{"formula": "amorphous In-Ga-Zn oxide (In:Ga:Zn = 10:1:1)", "case": "O atom (bonded to 3 In and 1 Zn; 2.87 Å from the defect) at an O vacancy (charge +2; the missing O was bonded to 2 In and 1 Ga; nearest metals Ga at 2.1 Å, In at 2.4 Å, In at 2.4 Å, Zn at 2.9 Å and In at 3.5 Å)", "xc": "LAK on r2SCAN geometries", "remark": "such values missed their lab check; a learned potential made the glass", "quadrupole coupling C_Q of ¹⁷O [MHz]": 1.25}
{"formula": "single Mg atom adsorbed on Ag(111)", "xc": "r2SCAN+rVV10", "remark": "this method missed its lab check on barriers", "hopping diffusion barrier in the easiest direction [eV]": 0.039}
{"formula": "amorphous indium gallium zinc oxide with an atomic ratio of In:Ga:Zn = 3:1:1", "case": "O atom (bonded to 3 In; 1.91 Å from the defect) at interstitial H (charge +1; as a hydroxyl; nearest metals Ga at 2.4 Å, In at 2.6 Å, Ga at 2.6 Å, In at 2.9 Å and In at 2.9 Å)", "xc": "r2SCAN", "remark": "such values missed their lab check; a learned potential made the glass", "quadrupole coupling C_Q of ¹⁷O [MHz]": 4.42, "field-gradient asymmetry η": 0.35}
{"formula": "Mg+Nb co-substituted Hf0.5Zr0.5O2 with the tetragonal P42/nmc structure (cation-site fractions: 6.25% Mg, 12.5% Nb)", "case": "fully relaxed Hf13Zr13Nb4Mg2O64 supercell, one special quasi-random structure", "xc": "PBEsol", "remark": "not checked against measurements; the tetragonal cell is distorted, and is tetragonal only on average", "computed band gap (counting any defect levels) [eV]": 3.02}
{"formula": "protonolysis reaction Ta(CH3)(OH)2Cl2(g) + H2O(g) → Ta(OH)3Cl2(g) + CH4(g)", "xc": "r2SCAN-D4//ωB97X-D3(BJ)", "remark": "the same calculation in ωB97M-V missed its lab check on transition metals' reaction enthalpies", "reaction enthalpy at 298 K [kJ/mol]": -144.4}
{"formula": "α-cristobalite SiO2(101) surface with 4.9 single silanol groups per nm²", "case": "gain peak (mostly the antisymmetric deformation of CH3 bonded to O) in the infrared difference spectrum (after less before, reacting groups only, field normal to the surface, 20 cm-1 line width) of the step O-H* + SiMe3(OMe) → O-SiMe2(OMe)* + CH4, cell covering 1.6 square nanometres", "xc": "r2SCAN+rVV10", "remark": "not checked against measurements; the product may have lower forms", "infrared intensity gained (per cell, as that of one line of the same height) [km/mol]": 1.4}
{"formula": "amorphous Ga-Zn oxide (Ga:Zn = 1:2)", "case": "O atom (bonded to 1 Ga and 3 Zn; 3.61 Å from the defect) at interstitial H (charge -1; as a hydroxyl; nearest metals Zn at 2.4 Å, Ga at 2.6 Å, Zn at 2.6 Å, Ga at 2.6 Å and Zn at 3.0 Å)", "xc": "r2SCAN", "remark": "not checked against measurements; a learned potential made the glass; metals trap two of the electrons, and in HSE06 such forms are almost never as stable as charge +1; without the cell's charged background, about 0.2 eV higher per unit of positive charge; with the core hole its sign may differ", "initial-state O 1s binding-energy shift (relative to its element's mean in the defect-free film) [eV]": 0.30, "initial-state O 1s binding-energy shift (relative to the same atom without the defect) [eV]": -0.24}
{"formula": "4H-SiC", "sg": "P63mc", "case": "Ga on Si's site next to Si on C's site, 4H polytype, charge 0, spin 1/2, on the hexagonal site of Si and the quasi-cubic site of C, about Cs symmetry, nucleus: C with 4 Si at 1.87 to 1.89 Å, 3.1 Å from the atom with the most spin", "xc": "r2SCAN on HSE06 geometries", "net spin on the atom (in its Voronoi cell) [electrons]": 0.028}
{"formula": "a bilayer of SnSSe (Se-Sn-S from the bottom) on ZrSe2 with its upper layer shifted 5/12 of the cell's long diagonal from AbC CaB stacking", "case": "sites lettered from the bottom, anions in capitals, strained to a common lattice, AbC AbC is at 1/3", "xc": "r2SCAN+rVV10", "remark": "not checked against measurements", "energy relative to AbC AbC stacking [meV per unit cell]": 10.58, "interlayer spacing between the facing atomic planes [Å]": 3.180, "electrostatic potential step (vacuum above minus below) [mV]": -276.7}
{"formula": "missing oxygen atom in amorphous In-Sn oxide with an In-to-Sn atomic ratio of 1:1", "case": "average over sites", "xc": "HISS", "remark": "a learned potential made the glass; not checked against measurements; some of its traps are shallow in r2SCAN, and may ionise in a larger cell", "transition level below conduction band (+2/0) [eV]": -0.10, "transition level below conduction band (+2/0, after any downhill hop at each charge) [eV]": -0.20, "transition level below conduction band (+2/0, with both charges kept at one site) [eV]": 0.21}
{"formula": "HfZrO4 (HZO)", "sg": "Pc", "case": "(Si_Hf–V_O) defect complex, O position, neighbour shell 2 Hf + 1 Zr averaging 2.11 Å, spin moment 1 μB at q = +1, 0 μB at q = 0, metastable at q = +1", "xc": "HISS", "remark": "it has rearranged away from the named sites; one charge is never the lowest (negative U); the host also self-traps holes; such barriers missed their lab check, and real ones can be far lower", "classical capture barrier from the configuration-coordinate curves (hole capture at charge 0) [eV]": 0.75, "Marcus capture barrier (hole capture at charge 0) [eV]": 0.53}
{"formula": "Cl interstitial in 2:1:2 (In:Ga:Zn) amorphous In-Ga-Zn oxide", "case": "charge -1, as a chloride ion, with Cl bonded to Zn at 2.36 Å, Zn at 2.46 Å, In at 2.64 Å", "xc": "r2SCAN", "remark": "a learned potential made the glass", "highest harmonic wavenumber of the defect's atoms, with the host held [cm-1]": 266, "Bader charge of that Cl [e]": -0.66}
{"formula": "Re (rhenium)", "sg": "P6_3/mmc", "case": "substrate-free layer, 4.02 nm thick, parallel to the (0001) plane, thickness of 18 atomic planes", "xc": "r2SCAN", "remark": "a lower magnetic state may have been missed", "density of states at the Fermi level [states/(eV atom)]": 0.642}
{"formula": "bixbyite indium oxide", "case": "Na_In center, In site with O coordination number 6 and average bond distance 2.19 Å, supercell moment 1 μB for charge +1, 0 μB for charge 0", "xc": "HISS", "remark": "the same atoms are lower as another defect; the carrier changes its orbital on the way; the host also self-traps holes; such barriers missed their lab check, and real ones can be far lower", "Marcus capture barrier (hole capture at charge 0) [eV]": 0.01}
{"formula": "amorphous indium gallium zinc oxide with an atomic ratio of In:Ga:Zn = 2:3:1", "case": "O atom (neighbours Ga at 1.86 Å (which has 5 O), Zn at 2.03 Å (5 O), In at 2.10 Å (6 O); 2.85 Å from the defect) at interstitial H (charge -1; as H on metal; nearest metals Zn at 1.7 Å, Zn at 2.0 Å, In at 2.4 Å, In at 2.8 Å and Ga at 3.6 Å)", "xc": "r2SCAN", "remark": "not checked against measurements; a learned potential made the glass; usually not the lowest form at this charge; includes a lasting rearrangement of the glass; without the cell's charged background, about 0.2 eV higher per unit of positive charge; with the core hole its sign may differ", "initial-state O 1s binding-energy shift (relative to its element's mean in the defect-free film) [eV]": -1.00, "initial-state O 1s binding-energy shift (relative to the same atom without the defect) [eV]": -0.49}
{"formula": "SiFI3(ads) → SiI3(ads) + F(ads) on tetragonal MoSi2(110) (Mo/Si termination)", "xc": "harmonic transition-state theory on r2SCAN+rVV10//rev-vdW-DF2", "remark": "the same calculation in rev-vdW-DF2 missed its lab check on barriers; the saddle has no imaginary mode on a rigid slab; it probably has a faster way to split; an earlier saddle may be higher", "log10 of the forward rate constant in s⁻¹ (200 °C)": 5.1, "log10 of the forward rate constant in s⁻¹ (300 °C)": 6.4, "log10 of the forward rate constant in s⁻¹ (400 °C)": 7.3, "log10 of the backward rate constant in s⁻¹ (300 °C, per site at unit coverages)": 8.7, "log10 of the reaction probability per collision from the gas (300 °C)": 0.0}
{"formula": "amorphous oxide of In and Ga in the atomic ratio 1:5", "case": "O atom (bonded to 1 In and 2 Ga; 2.94 Å from the defect) at an O vacancy (charge +2; the missing O was bonded to 3 Ga; nearest metals Ga at 1.6 Å, Ga at 2.4 Å, Ga at 3.1 Å, In at 3.3 Å and Ga at 3.6 Å)", "xc": "r2SCAN", "remark": "not checked against measurements; a learned potential made the glass; includes a lasting rearrangement of the glass; without the cell's charged background, about 0.2 eV higher per unit of positive charge; with the core hole its sign may differ", "initial-state O 1s binding-energy shift (relative to its element's mean in the defect-free film) [eV]": -0.17, "initial-state O 1s binding-energy shift (relative to the same atom without the defect) [eV]": -0.42}
{"formula": "gas-phase ion-pair formation e⁻ + Y(OH)(OEt)2 → Y(OH)(OEt)⁺ + OEt⁻ + e⁻", "xc": "CCSD(T)//ωB97X-D3(BJ)", "remark": "not checked against measurements", "thermochemical threshold energy at 0 K [eV]": 8.74}
{"formula": "β-Si3N4(0001), bare and reconstructed", "case": "one impact of a neutral 25 eV Ar atom, incidence along the surface normal, impact parameter 1.78 Å with respect to N at 0.8 Å depth and 0.46 Å with respect to Si at 1.9 Å depth, surface temperature 0 K, depth counted downward from the top host atom", "xc": "r2SCAN molecular dynamics", "remark": "one trajectory, not a mean", "gain in potential energy (at 1.2 fs) [eV]": -0.03, "gain in potential energy (at 7.1 fs) [eV]": 0.11, "gain in potential energy (at 13.1 fs) [eV]": 1.02, "gain in potential energy (at 19.2 fs) [eV]": 4.14, "gain in potential energy (at 26.4 fs) [eV]": 12.57, "gain in potential energy (at 28.3 fs) [eV]": 14.28}
{"formula": "aqueous Sn(OH)-OSnOH + HF + H3O⁺ reaction (Sn–O cleavage, SnO cluster model)", "case": "1 M pre-complexed etchant, +3 explicit H2O, new metal-ligand bond forms first", "xc": "PBE0-D3(BJ)/SMD//B3LYP-D4", "remark": "this method missed its lab check; the change with temperature is unreliable; rough, as its top isn't a saddle; the metal has fewer neighbors than in many solids, so may react far more easily than its film; the metal may hold too few waters; ωB97M-V's barriers on metals are below measured ones; forms with a further bridge, which can be much lower, were left out", "log10 of the Eyring rate per bond in s⁻¹ (80 °C, 1 mol/L of preassociated etchant)": 6.8}
{"formula": "V_O + N near the interface of a-Al2O3 on a-InGaZn4O7", "case": "6.4 Å from interface 1 on the amorphous InGaZn4O7 side", "xc": "HSE06", "remark": "one site in one model; a lower structure may be missing; the passivant doesn't stay bonded at the defect; a nearby site is lower; a lower state of another sort isn't counted; includes a wider rearrangement of the stack; not checked against measurements", "binding energy (positive if bound) relative to a free N atom (Fermi level at the VBM of amorphous InGaZn4O7) [eV]": 6.63, "binding energy (positive if bound) relative to a free N atom (Fermi level at mid-gap of amorphous InGaZn4O7) [eV]": 2.92}
{"formula": "(110) surface of aluminum, initially bare, with 17.8 oxygen atoms added per square nanometer", "case": "recoil ejection of O from the surface, 0.90 nm² slab at 0 K, outermost O launched along the outward normal, 2 bonds to substrate Al", "xc": "r2SCAN+rVV10 on r2SCAN geometries", "remark": "the same calculation in r2SCAN missed its lab check on differences between elements' cohesive energies", "frozen-atom removal energy (to take neutral O far away with every atom frozen) [eV]": 9.07}
{"formula": "V_Ga near the Al2SiO5/GaN(0001) interface", "case": "4.1 Å deep in GaN from interface 2, the N-polar (000-1) face of GaN in contact with Al2SiO5, 4-fold N coordinated", "xc": "r2SCAN", "remark": "one site in one model; a nearby site is lower; a lower state of another sort isn't counted; the same calculation in HSE06 missed its lab check", "effective correlation energy U (charge -2) [eV]": 0.39}
{"formula": "wet-etch step in which aqueous HF2⁻ breaks the Ge-O bond of the GeO2 cluster model Ge(OH)3-OGe(OH)3", "case": "microsolvated by 2 extra waters, 1 mol/L etchant, associative route", "xc": "ωB97M-V/C-PCM//B3LYP-D4", "remark": "this method missed its lab check", "Gibbs energy of the reactant complex relative to the separated reactants (25 °C) [kJ/mol]": -7.6, "Gibbs energy of the first transition state relative to the separated reactants (Ge-F forms and H transfer, 25 °C) [kJ/mol]": -1.0, "Gibbs energy of the intermediate relative to the separated reactants (adduct, 25 °C) [kJ/mol]": -11.8, "Gibbs energy of the second transition state relative to the separated reactants (Ge-O breaks and H transfer, 25 °C) [kJ/mol]": 6.7, "Gibbs energy of the product complex relative to the separated reactants (25 °C) [kJ/mol]": -32.2}